When a sheet of Ge2SSe (+2% biaxial strain in its plane) is calculated with HSE06, the theoretical smallest direct gap is 1.694 eV.
We ran revTPSS on orthorhombic PdNi3 (space group Cmmm, #65) and found that its density of states within about 0.2 eV of the Fermi level is 1.437 states/eV per atom, its spin polarisation near the Fermi level is -77.69 % and its largest spin moment on one atom is 0.755 μB.
We ran PET-OMat-S (machine-learned potential) on monoclinic TiCo2PtSi4 (space group Pm, #6) and found that its bulk modulus is 157 GPa.
We ran MACE-MPA-0 (machine-learned potential) on rhombohedral GaB12C2 (space group R-3m, #166) (-2.4% uniaxial deformation along [0001]) and found that its energy relative to the unstrained cell is 6.247 meV/atom and its uniaxial stress, positive in tension is -10.92 GPa.
We ran mBJ on rhombohedral NiHfO3 (space group R3c, #161) (cell parameters taken from NiTiO3) (remark: doubtful) and found that its hole mass (harmonic mean over directions) is 5.982 m_e.
We ran PBEsol on α-Ta and found that its density of states within about 0.2 eV of the Fermi level is 1.306 states/eV per atom, its mean Fermi velocity is 6.118 10⁵ m/s and its melting point is 3073 K. As measured, Ta (Im-3m) has a melting point of 2996 °C (cubic).
When orthorhombic In2GaAs3 (space group Imm2, #44) is calculated with r2SCAN, the lowest optical phonon at the zone centre (negative if imaginary) is 55.97 cm⁻¹.
When Sb2Te3 (space group R-3m) (+2% biaxial strain in the (0001) plane, other dimensions held) is calculated with optB88-vdW, the lowest optical phonon at the zone centre (negative if imaginary) is 21.60 cm⁻¹.